GaN, titanium at an interstitial site, charge +3, spin 1/2, about Cs symmetry, nucleus: Ga with 4 N at 1.93 to 2.05 Å, 4.2 Å from the atom with the most spin, mean of 2 alike by r2SCAN on HSE06 geometries -> ⁶⁹Ga quadrupole coupling constant 26.2 MHz, Voronoi atomic spin population ρ 0.001 electrons